{"compound": "MoW3Ru10Cu2", "space_group": "Imm2", "method": "PBEsol", "volume [Å³ per atom]": 14}
{"compound": "TiNi2Si3", "space_group": "I4/mmm", "system": "Zn_{Ni} (5-fold site), sublattice concentration 1/16", "method": "PBEsol", "remark": "doubtful: it relaxed to a cell whose proportions differ from the given one's by over 8%", "density of states within about 0.4 eV of the Fermi level [states/eV per atom]": 0.452}